Calculated properties

formula & space group & functional & result \\
\hline
V6FeAl & Pm-3, #200 & DFT-r2SCAN & formation energy from the elements -0.13 eV/atom \\
TlInF4 & C2/c, #15 & DFT-r2SCAN & cell volume per atom 16.8 A^3/atom \\
Ba2RhAu & P2_1/m, #11 & DFT-r2SCAN & density of states at the Fermi level with spin-orbit coupling 0.15 per eV per atom \\
CrSiPO & P4/nmm, #129 & DFT-r2SCAN & average QTAIM charge of Cr 1.46 e; average QTAIM charge of Si 1.13 e; average QTAIM charge of P -1.25 e; average QTAIM charge of O -1.34 e \\
RbYNb6Cl18 & R3, #146 & r²SCAN+rVV10 & average QTAIM charge of Rb 0.89 e; average QTAIM charge of Y 2.19 e; average QTAIM charge of Nb 1.39 e; average QTAIM charge of Cl -0.63 e \\
Ta5Ru3 & Cmmm, #65 & DFT-r2SCAN & ε_2 at 0.5 eV excluding the intraband (Drude) term 60; ε_2 at 0.75 eV excluding the intraband (Drude) term 45; ε_2 at 1 eV excluding the intraband (Drude) term 40; ε_2 at 1.25 eV excluding the intraband (Drude) term 36; ε_2 at 1.5 eV excluding the intraband (Drude) term 42; ε_2 at 2 eV excluding the intraband (Drude) term 39 \\
Ni4RhCu7 & P-1, #2 & DFT-r2SCAN & 3d-projected local density of states at the Fermi level per eV per nickel atom 1.25; 4d-projected local density of states at the Fermi level per eV per rhodium atom 1.03; 3d-projected local density of states at the Fermi level per eV per copper atom 0.17 \\
Nb3MoRu2 & Cmmm, #65 & DFT-r2SCAN & first-neighbor distance r(Nb–Mo) 2.72 Å; first-neighbor distance r(Nb–Ru) 2.75 Å \\
CaLa6OsI12 & R-3, #148 & r²SCAN+rVV10 & formation energy from the elements -1.58 eV/atom \\
Rb3Ca2UTe6 & C2/m, #12 & r²SCAN+rVV10 & formation energy from the elements -1.43 eV/atom \\
CaMg2SbAs & P3m1, #156 & DFT-HSE06 & calculated bandgap energy 1.56 eV \\
Gd(TeO3)Br & Pnma & DFT-HSE06 & calculated bandgap energy 4.96 eV \\
CeSiI & P-3m1, #164 & r²SCAN+rVV10 & ω_p 2.56 eV; Fermi-surface rms average of v_F 4.36 ×10⁵ m/s; product of resistivity and mean free path 35.3 ×10⁻¹⁶ Ω m²; smallest principal plasma frequency 0.28 eV; ħω_p (max) 3.13 eV; electrical resistivity times electron mean free path (ρ·λ) for transport along the best axis 23.7 ×10⁻¹⁶ Ω m² \\
Y2Au4Ga3Al & P-4m2, #115 & DFT-r2SCAN & volume-normalised absorption cross-section of a small spherical particle in water over 400–700 nm 21 μm²/μm³; volume-normalised absorption cross-section of a small spherical particle in water over 700–1350 nm 6.2 μm²/μm³ \\
TlSr2RuO6 & C2/m, #12 & DFT-r2SCAN & electron effective mass at 13° from the a axis 0.45 m_e; electron effective mass along [010] 0.54 m_e; m_e* at 13° from the ab-plane normal 0.65 m_e \\
Ca3RuC4 & C2/m, #12 & DFT-r2SCAN & ω_p 0.59 eV; Fermi-surface rms average of v_F 2.19 ×10⁵ m/s; product of resistivity and mean free path 323 ×10⁻¹⁶ Ω m²; smallest principal plasma frequency 0.58 eV; ħω_p (max) 0.60 eV; electrical resistivity times electron mean free path (ρ·λ) for transport along the best axis 301 ×10⁻¹⁶ Ω m² \\